crystal	space group	case	method	remark	average distance from the dopant site to its 12 nearest neighbors [Å]
Ba3W2O9	#167	Na dopant on a Ba site, 1 out of 6	hybrid DFT (HSE06)	doubtful: the result may have an error that comes from the set-up or the analysis	2.981